First-principles data

1. CrP (Fm-3m): DFT-r2SCAN density of states within about 0.2 eV of the Fermi level 0.342 states/eV per atom, mean Fermi velocity 6.168 10⁵ m/s, spin polarisation near the Fermi level 70.29 %, largest spin moment on one atom 2.890 μB
2. ScNbSb2Cl2 (P-6m2): PBE+D3(BJ) density of states within about 0.2 eV of the Fermi level 0.760 states/eV per atom
3. Fe$_{4}$PtNi$_{3}$ (I4/mmm): DFT-PBEsol density of states within about 0.2 eV of the Fermi level 0.643 states/eV per atom, spin polarisation near the Fermi level -34.48 %, largest spin moment on one atom 2.632 μB
4. HfTaSe$_{4}$, ultrathin sheet: DFT-PBE density of states within about 0.2 eV of the Fermi level 0.358 states/eV per atom
5. Fe2Ge (P63/mmc): BLYP density of states within about 0.2 eV of the Fermi level 0.973 states/eV per atom, spin polarisation near the Fermi level -40.91 %, largest spin moment on one atom 2.245 μB
6. ReAg (Cmmm): DFT-PBE density of states within about 0.2 eV of the Fermi level 0.808 states/eV per atom, mean Fermi velocity 5.264 10⁵ m/s
7. La$_{3}$Ag$_{3}$Si$_{2}$Ge (P-6): DFT-PBE (remark: doubtful) density of states within about 0.2 eV of the Fermi level 0.165 states/eV per atom
8. LiZn3 (I4/mmm), on the lattice of LiCu3: AM05 density of states within about 0.2 eV of the Fermi level 0.210 states/eV per atom, mean Fermi velocity 11.92 10⁵ m/s